Relaxed structures from a DFT study of interstitial Ni at the threading edge (a-type) dislocation in GaN (P63mc)

They can include metastable forms and reference structures, such as a clean host or a free molecule. Learned potentials proposed many of the starting structures, and made any amorphous part.

The defect in the dipole's cell (Ga340N340Ni, charge -1, net moment 1 μB), relaxed in r2SCAN:
681
Lattice="27.1054 0 -0.0001 1.511 27.6512 -0.0001 0 0 10.3674" pbc="T T T"
Ga 19.523 1.538 0.003
Ga 16.196 1.599 0.003
Ga 22.858 1.594 0.003
Ga 12.823 1.768 0.004
Ga 26.25 1.761 0.004
Ga 2.558 1.945 0.004
Ga 9.427 1.952 0.004
Ga 5.997 2.13 0.001
Ga 17.886 4.286 0.001
Ga 21.161 4.276 0.001
Ga 14.599 4.379 0
Ga 24.462 4.353 -0.001
Ga 4.122 4.74 0.004
Ga 7.868 4.755 0.005
Ga 19.524 7.015 -0.001
Ga 16.339 7.073 -0.001
Ga 10.045 7.398 0
Ga 17.977 9.813 0
Ga 14.912 9.938 0.002
Ga 24.161 9.86 0
Ga 27.192 10.046 0.002
Ga 11.897 10.124 0.003
Ga 8.969 10.411 -0.001
Ga 13.498 12.888 0
Ga 1.444 13.053 -0.001
Ga 10.525 13.117 0.003
Ga 4.452 13.261 0.002
Ga 7.514 13.281 0.003
Ga 12.071 15.855 0.003
Ga 2.901 15.968 0.003
Ga 9.043 16.008 0.006
Ga 5.97 16.05 0.005
Ga 13.663 18.6 0.002
Ga 1.301 18.682 0.002
Ga 10.605 18.744 0.006
Ga 4.391 18.794 0.005
Ga 7.505 18.814 0.006
Ga 18.45 21.075 0.013
Ga 23.584 21.132 0.008
Ga 15.395 21.307 0.009
Ga 26.667 21.359 0.008
Ga 2.719 21.5 0.005
Ga 9.097 21.548 0.006
Ga 12.267 21.457 0.005
Ga 5.908 21.564 0.005
Ga 21.057 23.618 0.035
Ga 17.485 23.893 0.008
Ga 24.608 23.932 0.008
Ga 14.111 24.095 0.004
Ga 27.988 24.124 0.004
Ga 10.793 24.24 0.004
Ga 4.214 24.258 0.004
Ga 7.507 24.296 0.004
Ga 19.352 26.458 0.004
Ga 22.723 26.466 0.004
Ga 15.936 26.659 0.006
Ga 26.155 26.675 0.006
Ga 12.547 26.848 0.005
Ga 2.454 26.858 0.005
Ga 5.839 27.006 0.003
Ga 9.174 27.003 0.003
N 17.978 9.818 1.945
N 21.077 9.785 1.943
N 14.907 9.95 1.949
N 24.168 9.864 1.944
N 11.878 10.138 1.948
N 27.21 10.055 1.944
N 3.036 10.374 1.927
N 8.943 10.413 1.929
N 5.989 10.647 1.905
N 19.525 12.569 1.93
N 22.572 12.593 1.929
N 16.5 12.702 1.94
N 25.582 12.779 1.937
N 13.505 12.908 1.945
N 1.438 13.064 1.938
N 10.531 13.129 1.942
N 4.439 13.289 1.933
N 7.526 13.309 1.934
N 21.035 15.309 1.897
N 18.039 15.43 1.924
N 24.025 15.481 1.923
N 15.073 15.676 1.94
N 26.981 15.78 1.937
N 12.08 15.873 1.945
N 2.891 15.987 1.941
N 9.054 16.027 1.945
N 5.971 16.065 1.944
N 19.566 18.118 1.886
N 22.487 18.144 1.885
N 16.667 18.433 1.927
N 25.385 18.499 1.926
N 13.664 18.618 1.946
N 1.302 18.696 1.944
N 4.392 18.802 1.949
N 10.611 18.757 1.95
N 18.499 21.151 1.95
N 23.546 21.182 1.948
N 19.523 1.523 1.969
N 16.196 1.582 1.97
N 22.859 1.572 1.969
N 12.819 1.747 1.969
N 26.255 1.733 1.968
N 2.564 1.92 1.971
N 9.422 1.931 1.971
N 5.996 2.096 1.978
N 17.885 4.274 1.963
N 21.164 4.263 1.963
N 24.471 4.337 1.964
N 14.591 4.368 1.965
N 0.73 4.5 1.967
N 11.246 4.534 1.968
N 4.169 4.712 1.976
N 7.82 4.729 1.977
N 19.525 7.01 1.955
N 22.732 7.033 1.955
N 16.326 7.072 1.957
N 25.952 7.147 1.956
N 13.124 7.208 1.959
N 2.091 7.362 1.955
N 9.894 7.409 1.957
N 5.212 7.795 1.955
N 6.781 7.805 1.956
N 7.509 18.821 1.951
N 15.429 21.307 1.962
N 26.637 21.354 1.96
N 2.711 21.494 1.957
N 9.102 21.545 1.958
N 12.28 21.456 1.958
N 5.908 21.559 1.958
N 21.037 23.633 2.004
N 17.486 23.886 1.97
N 24.594 23.909 1.971
N 14.113 24.072 1.965
N 27.984 24.096 1.965
N 4.213 24.237 1.964
N 10.796 24.222 1.965
N 7.508 24.281 1.964
N 19.35 26.449 1.976
N 22.722 26.452 1.976
N 15.933 26.637 1.97
N 26.155 26.644 1.97
N 2.455 26.827 1.968
N 12.547 26.823 1.968
N 5.836 26.981 1.97
N 9.178 26.979 1.97
Ga 19.901 19.96 2.411
Ga 22.15 19.985 2.414
Ga 21.036 17.115 2.544
Ga 17.853 0.659 2.596
Ga 21.195 0.66 2.596
Ga 14.473 0.823 2.597
Ga 24.59 0.826 2.598
Ga 0.892 1.01 2.598
Ga 11.085 1.008 2.598
Ga 4.31 1.181 2.595
Ga 7.681 1.181 2.595
Ga 16.222 3.43 2.595
Ga 19.522 3.372 2.595
Ga 22.83 3.419 2.595
Ga 12.886 3.587 2.596
Ga 26.185 3.569 2.596
Ga 2.482 3.758 2.601
Ga 9.501 3.772 2.6
Ga 5.996 3.973 2.601
Ga 17.912 6.12 2.594
Ga 21.135 6.106 2.594
Ga 14.691 6.213 2.595
Ga 24.371 6.179 2.593
Ga 0.525 6.337 2.594
Ga 11.453 6.375 2.595
Ga 3.816 6.535 2.596
Ga 8.177 6.554 2.597
Ga 16.406 8.916 2.596
Ga 19.521 8.852 2.593
Ga 22.648 8.874 2.593
Ga 25.753 8.986 2.596
Ga 13.326 9.053 2.598
Ga 1.697 9.189 2.599
Ga 10.293 9.242 2.6
Ga 4.61 9.552 2.594
Ga 7.378 9.567 2.594
Ga 21.057 11.62 2.587
Ga 17.982 11.655 2.59
Ga 24.127 11.701 2.59
Ga 14.946 11.796 2.594
Ga 27.148 11.9 2.592
Ga 11.946 11.991 2.595
Ga 3.006 12.196 2.595
Ga 8.972 12.235 2.596
Ga 5.987 12.403 2.596
Ga 19.515 14.394 2.576
Ga 22.569 14.418 2.576
Ga 16.498 14.54 2.587
Ga 25.579 14.615 2.586
Ga 13.52 14.759 2.592
Ga 1.439 14.897 2.592
Ga 10.526 14.962 2.596
Ga 4.447 15.094 2.597
Ga 7.506 15.114 2.598
Ga 18.053 17.26 2.566
Ga 24.011 17.31 2.566
Ga 15.116 17.525 2.587
Ga 26.946 17.619 2.587
Ga 12.102 17.712 2.595
Ga 2.87 17.81 2.596
Ga 5.954 17.886 2.597
Ga 9.046 17.851 2.597
Ga 16.919 20.248 2.604
Ga 25.138 20.308 2.603
Ga 13.815 20.449 2.597
Ga 1.155 20.519 2.597
Ga 4.324 20.629 2.596
Ga 7.502 20.65 2.596
Ga 10.671 20.587 2.596
Ga 19.135 22.896 2.585
Ga 22.939 22.923 2.589
Ga 15.737 23.118 2.59
Ga 26.347 23.162 2.591
Ga 2.58 23.319 2.593
Ga 12.417 23.284 2.593
Ga 5.87 23.391 2.594
Ga 9.139 23.378 2.594
Ga 21.035 25.528 2.598
Ga 17.594 25.711 2.598
Ga 24.486 25.731 2.599
Ga 14.198 25.9 2.597
Ga 27.898 25.921 2.597
Ga 4.175 26.073 2.595
Ga 7.507 26.121 2.595
Ga 10.832 26.06 2.595
N 17.915 6.123 4.548
N 21.128 6.111 4.547
N 14.714 6.212 4.548
N 24.347 6.182 4.546
N 0.445 6.327 4.543
N 11.536 6.362 4.545
N 3.56 6.493 4.525
N 8.439 6.511 4.526
N 19.517 8.843 4.538
N 16.406 8.903 4.539
N 22.642 8.865 4.537
N 13.343 9.037 4.54
N 25.739 8.971 4.536
N 1.66 9.168 4.534
N 10.333 9.219 4.537
N 4.538 9.537 4.506
N 7.453 9.552 4.507
N 17.97 11.633 4.529
N 21.056 11.6 4.527
N 24.138 11.678 4.528
N 14.938 11.777 4.536
N 27.156 11.882 4.533
N 11.941 11.97 4.539
N 3.004 12.189 4.526
N 8.978 12.228 4.528
N 5.989 12.367 4.516
N 19.5 14.356 4.509
N 22.587 14.379 4.509
N 16.489 14.524 4.526
N 25.591 14.6 4.524
N 13.51 14.738 4.537
N 1.448 14.885 4.531
N 10.518 14.95 4.536
N 4.455 15.077 4.531
N 7.499 15.097 4.532
N 21.039 17.021 4.461
N 18.073 17.248 4.495
N 23.996 17.298 4.496
N 15.131 17.509 4.534
N 26.933 17.608 4.531
N 12.106 17.7 4.541
N 2.866 17.801 4.538
N 9.043 17.841 4.541
N 5.951 17.879 4.54
N 20.24 19.868 4.479
N 21.816 19.883 4.48
N 17.091 20.24 4.547
N 24.972 20.302 4.547
N 4.308 20.632 4.549
N 7.501 20.652 4.549
N 17.848 0.687 4.564
N 21.199 0.69 4.564
N 14.472 0.848 4.561
N 24.589 0.855 4.561
N 0.891 1.038 4.562
N 11.085 1.032 4.562
N 4.315 1.214 4.566
N 7.676 1.212 4.566
N 16.221 3.448 4.557
N 19.522 3.389 4.557
N 22.829 3.439 4.556
N 12.893 3.601 4.558
N 26.177 3.588 4.557
N 2.47 3.772 4.564
N 9.515 3.783 4.565
N 5.997 4.033 4.577
N 13.873 20.445 4.552
N 28.206 20.519 4.55
N 10.686 20.586 4.55
N 19.197 22.937 4.555
N 22.876 22.963 4.557
N 15.765 23.131 4.557
N 26.32 23.177 4.556
N 2.571 23.335 4.556
N 12.426 23.296 4.556
N 5.868 23.405 4.555
N 9.14 23.39 4.555
N 21.035 25.572 4.575
N 17.6 25.735 4.566
N 24.478 25.757 4.566
N 14.201 25.922 4.561
N 27.894 25.947 4.561
N 4.177 26.1 4.561
N 7.506 26.141 4.559
N 10.83 26.084 4.561
Ga 4.884 7.714 5.09
Ga 7.111 7.728 5.091
Ga 19.648 18.107 5.144
Ga 22.41 18.131 5.15
Ga 19.523 1.543 5.187
Ga 16.194 1.604 5.187
Ga 22.859 1.597 5.187
Ga 12.823 1.766 5.188
Ga 26.248 1.757 5.188
Ga 2.557 1.941 5.187
Ga 9.428 1.949 5.187
Ga 5.997 2.127 5.185
Ga 17.886 4.287 5.185
Ga 21.162 4.277 5.185
Ga 14.598 4.381 5.184
Ga 24.463 4.354 5.183
Ga 0.708 4.513 5.181
Ga 11.267 4.543 5.181
Ga 4.121 4.739 5.188
Ga 7.869 4.754 5.189
Ga 19.524 7.015 5.183
Ga 22.718 7.039 5.182
Ga 16.338 7.074 5.183
Ga 25.907 7.15 5.181
Ga 13.171 7.206 5.182
Ga 1.943 7.355 5.182
Ga 10.045 7.398 5.184
Ga 17.976 9.812 5.184
Ga 21.073 9.782 5.182
Ga 14.913 9.942 5.185
Ga 24.162 9.859 5.184
Ga 27.191 10.049 5.185
Ga 11.897 10.126 5.187
Ga 3.011 10.375 5.182
Ga 8.969 10.412 5.183
Ga 5.99 10.572 5.172
Ga 19.52 12.556 5.178
Ga 22.577 12.58 5.178
Ga 16.497 12.696 5.181
Ga 25.585 12.773 5.18
Ga 13.501 12.892 5.185
Ga 1.442 13.057 5.183
Ga 10.527 13.119 5.187
Ga 4.451 13.263 5.186
Ga 7.514 13.282 5.187
Ga 21.037 15.277 5.17
Ga 18.052 15.432 5.171
Ga 24.016 15.483 5.171
Ga 15.075 15.661 5.182
Ga 26.981 15.769 5.181
Ga 12.077 15.858 5.188
Ga 2.896 15.971 5.187
Ga 9.045 16.01 5.19
Ga 5.969 16.052 5.189
Ga 16.724 18.408 5.186
Ga 25.332 18.476 5.186
Ga 13.691 18.6 5.189
Ga 1.278 18.682 5.189
Ga 10.617 18.744 5.191
Ga 4.381 18.794 5.19
Ga 7.505 18.814 5.19
Ga 18.84 21.096 5.164
Ga 23.216 21.124 5.167
Ga 15.55 21.284 5.182
Ga 26.523 21.336 5.182
Ga 12.321 21.449 5.187
Ga 2.671 21.493 5.187
Ga 9.111 21.545 5.188
Ga 5.897 21.561 5.188
Ga 21.034 23.68 5.19
Ga 17.52 23.882 5.192
Ga 24.558 23.907 5.192
Ga 14.134 24.077 5.188
Ga 27.962 24.105 5.188
Ga 10.802 24.232 5.187
Ga 4.205 24.25 5.187
Ga 7.507 24.291 5.188
Ga 19.348 26.477 5.191
Ga 22.722 26.481 5.191
Ga 15.941 26.655 5.19
Ga 26.146 26.665 5.191
Ga 2.448 26.849 5.189
Ga 12.552 26.841 5.189
Ga 5.838 27.002 5.187
Ga 9.176 26.999 5.187
N 19.562 18.096 7.046
N 17.885 4.274 7.147
N 21.164 4.262 7.147
N 24.47 4.336 7.148
N 14.592 4.367 7.149
N 19.525 7.009 7.139
N 22.732 7.033 7.139
N 16.326 7.071 7.14
N 25.952 7.146 7.14
N 13.124 7.207 7.142
N 2.091 7.362 7.139
N 9.894 7.409 7.141
N 5.212 7.795 7.139
N 6.781 7.805 7.139
N 17.978 9.816 7.129
N 21.077 9.784 7.127
N 14.906 9.949 7.132
N 24.168 9.863 7.128
N 11.878 10.138 7.132
N 27.21 10.054 7.127
N 3.036 10.374 7.111
N 8.943 10.413 7.112
N 5.989 10.647 7.088
N 19.524 12.566 7.114
N 22.572 12.59 7.114
N 16.499 12.7 7.121
N 25.583 12.777 7.119
N 13.505 12.908 7.129
N 1.438 13.064 7.121
N 10.531 13.129 7.125
N 4.439 13.289 7.117
N 7.526 13.309 7.118
N 21.035 15.302 7.092
N 18.037 15.425 7.102
N 24.027 15.477 7.102
N 15.073 15.677 7.124
N 26.981 15.781 7.121
N 12.08 15.874 7.129
N 2.891 15.987 7.125
N 9.055 16.027 7.128
N 5.971 16.065 7.127
N 22.49 18.127 7.053
N 16.673 18.432 7.119
N 25.379 18.497 7.118
N 13.666 18.618 7.129
N 1.3 18.695 7.127
N 4.391 18.802 7.132
N 7.509 18.821 7.134
N 10.612 18.756 7.133
N 18.552 21.14 7.07
N 23.492 21.168 7.075
N 15.445 21.306 7.121
N 26.622 21.353 7.121
N 2.705 21.493 7.135
N 9.103 21.545 7.139
N 12.285 21.455 7.135
N 5.907 21.559 7.139
N 14.114 24.069 7.147
N 27.982 24.093 7.146
N 4.212 24.236 7.147
N 10.796 24.221 7.147
N 7.508 24.28 7.147
N 19.523 1.522 7.153
N 16.197 1.58 7.154
N 22.858 1.57 7.154
N 12.82 1.746 7.153
N 26.254 1.732 7.152
N 2.563 1.919 7.154
N 9.422 1.93 7.155
N 5.996 2.096 7.161
N 0.73 4.5 7.15
N 11.246 4.534 7.152
N 4.169 4.712 7.159
N 7.82 4.728 7.16
N 21.034 23.615 7.168
N 17.49 23.875 7.156
N 24.589 23.899 7.153
N 19.352 26.444 7.163
N 22.719 26.446 7.163
N 15.935 26.635 7.154
N 26.153 26.641 7.153
N 2.454 26.826 7.151
N 12.548 26.822 7.151
N 5.836 26.98 7.153
N 9.178 26.979 7.154
Ga 21.034 17.115 7.732
Ga 19.877 19.917 7.714
Ga 22.161 19.951 7.72
Ga 17.855 0.654 7.781
Ga 21.193 0.655 7.781
Ga 14.474 0.821 7.78
Ga 24.589 0.824 7.78
Ga 0.892 1.009 7.781
Ga 11.085 1.008 7.781
Ga 4.31 1.181 7.779
Ga 7.681 1.181 7.779
Ga 16.223 3.429 7.779
Ga 19.522 3.37 7.779
Ga 22.829 3.417 7.779
Ga 12.886 3.586 7.78
Ga 26.184 3.569 7.78
Ga 2.482 3.758 7.784
Ga 9.502 3.772 7.784
Ga 5.996 3.973 7.785
Ga 17.912 6.119 7.778
Ga 21.135 6.106 7.778
Ga 14.691 6.212 7.778
Ga 24.371 6.178 7.777
Ga 0.526 6.336 7.777
Ga 11.453 6.375 7.778
Ga 3.816 6.534 7.779
Ga 8.177 6.553 7.781
Ga 16.405 8.915 7.779
Ga 19.521 8.851 7.777
Ga 22.648 8.873 7.777
Ga 25.753 8.985 7.78
Ga 13.326 9.052 7.781
Ga 1.698 9.188 7.782
Ga 10.293 9.242 7.784
Ga 4.61 9.552 7.777
Ga 7.378 9.567 7.777
Ga 21.057 11.618 7.771
Ga 17.981 11.654 7.774
Ga 24.128 11.7 7.774
Ga 14.945 11.795 7.777
Ga 27.149 11.899 7.776
Ga 11.946 11.991 7.779
Ga 3.006 12.196 7.778
Ga 8.972 12.235 7.78
Ga 5.987 12.403 7.779
Ga 19.51 14.391 7.763
Ga 22.574 14.415 7.763
Ga 16.496 14.538 7.77
Ga 25.58 14.613 7.769
Ga 13.519 14.759 7.776
Ga 1.439 14.897 7.776
Ga 10.526 14.962 7.779
Ga 4.447 15.094 7.781
Ga 7.506 15.114 7.782
Ga 18.055 17.252 7.762
Ga 24.009 17.304 7.764
Ga 15.116 17.526 7.775
Ga 26.946 17.619 7.775
Ga 12.103 17.713 7.779
Ga 2.869 17.81 7.78
Ga 5.954 17.886 7.781
Ga 9.047 17.851 7.781
Ga 16.939 20.261 7.761
Ga 25.118 20.319 7.76
Ga 1.147 20.521 7.769
Ga 13.823 20.452 7.769
Ga 4.322 20.629 7.775
Ga 10.673 20.587 7.775
Ga 7.502 20.65 7.777
Ga 19.137 22.864 7.779
Ga 22.939 22.897 7.78
Ga 15.737 23.114 7.771
Ga 26.347 23.158 7.771
Ga 2.58 23.318 7.774
Ga 12.417 23.282 7.774
Ga 5.87 23.391 7.777
Ga 9.139 23.377 7.776
Ga 21.034 25.504 7.782
Ga 17.595 25.702 7.778
Ga 24.485 25.722 7.778
Ga 14.199 25.898 7.778
Ga 27.898 25.919 7.778
Ga 4.175 26.073 7.778
Ga 7.507 26.121 7.778
Ga 10.833 26.06 7.778
N 19.588 19.835 9.624
N 22.424 19.897 9.644
N 17.852 0.674 9.749
N 21.196 0.679 9.749
N 14.472 0.85 9.744
N 24.591 0.861 9.743
N 0.893 1.044 9.745
N 11.084 1.037 9.745
N 4.316 1.217 9.749
N 7.675 1.215 9.749
N 16.223 3.444 9.741
N 19.522 3.385 9.741
N 22.827 3.437 9.74
N 12.893 3.602 9.741
N 26.177 3.591 9.74
N 2.47 3.775 9.748
N 9.514 3.785 9.748
N 17.916 6.121 9.732
N 21.128 6.11 9.731
N 14.715 6.211 9.731
N 24.346 6.182 9.73
N 0.445 6.328 9.727
N 11.536 6.362 9.729
N 3.56 6.493 9.708
N 8.439 6.511 9.709
N 19.518 8.843 9.722
N 16.407 8.903 9.723
N 22.641 8.865 9.721
N 13.342 9.034 9.724
N 25.737 8.971 9.72
N 1.661 9.166 9.717
N 10.333 9.217 9.72
N 4.539 9.535 9.689
N 7.453 9.551 9.69
N 17.972 11.634 9.714
N 21.056 11.602 9.711
N 24.135 11.681 9.713
N 14.933 11.77 9.719
N 27.159 11.876 9.716
N 11.938 11.967 9.722
N 3.006 12.186 9.709
N 8.977 12.226 9.712
N 5.989 12.365 9.699
N 19.502 14.366 9.695
N 22.584 14.391 9.695
N 16.474 14.506 9.708
N 25.602 14.587 9.708
N 13.5 14.73 9.72
N 1.456 14.878 9.714
N 10.513 14.946 9.72
N 4.459 15.073 9.714
N 7.498 15.094 9.716
N 21.036 17.081 9.656
N 18.021 17.208 9.688
N 24.037 17.271 9.689
N 15.09 17.494 9.716
N 26.968 17.595 9.715
N 12.086 17.694 9.724
N 2.883 17.795 9.721
N 9.037 17.838 9.724
N 5.956 17.876 9.723
N 16.811 20.247 9.708
N 25.232 20.315 9.707
N 13.775 20.445 9.725
N 1.19 20.52 9.724
N 4.335 20.631 9.729
N 10.654 20.585 9.73
N 7.499 20.651 9.731
N 19.122 22.877 9.746
N 22.98 22.941 9.745
N 15.724 23.142 9.744
N 26.366 23.191 9.742
N 2.589 23.342 9.739
N 12.409 23.302 9.74
N 5.872 23.408 9.738
N 9.135 23.393 9.738
N 17.593 25.735 9.746
N 24.492 25.769 9.745
N 14.193 25.934 9.743
N 27.904 25.961 9.742
N 4.181 26.106 9.743
N 7.506 26.145 9.743
N 10.826 26.089 9.744
N 5.997 4.035 9.761
N 21.038 25.52 9.763
Ni 20.983 21.136 9.874
Ga 4.885 7.713 10.274
Ga 7.111 7.727 10.275
Ga 21.037 15.312 10.341
Ga 19.584 18.118 10.332
Ga 22.46 18.162 10.33
Ga 16.676 18.404 10.349
Ga 0.709 4.514 10.365
Ga 11.267 4.543 10.365
Ga 22.717 7.039 10.366
Ga 25.906 7.15 10.365
Ga 13.171 7.204 10.366
Ga 1.944 7.354 10.366
Ga 21.073 9.784 10.366
Ga 3.012 10.373 10.366
Ga 5.99 10.571 10.355
Ga 19.522 12.563 10.361
Ga 22.575 12.588 10.361
Ga 16.492 12.687 10.366
Ga 25.589 12.767 10.365
Ga 18.032 15.415 10.357
Ga 24.031 15.474 10.357
Ga 15.065 15.652 10.363
Ga 26.989 15.762 10.363
Ga 25.374 18.477 10.351
